Calculated properties

optB86b-vdW on r2SCAN geometries predicts that Pd_i diffusion in MoSi2 (No. 139) (remark: not checked against measurements; may not be converged with the cell's size) has a transition-state solution energy of Pd, highest saddle, vs. elemental bulk Pd of 6.71 eV.